First-principles data

Within HSE06, In5Ti2Zr(1 0 0) surface (space group I4/mmm) (10.6 Å thick) (remark: doubtful: it includes the strain energy of another functional's geometry) is found to have a surface energy of 1.3 J/m². The point defect V_Cu[0] (site 2 of 2) in Cu3Pt2 (space group C2/m) (30-atom cell, Cu-rich growth conditions) was studied in r2SCAN, where its formation energy equals 1.3 eV.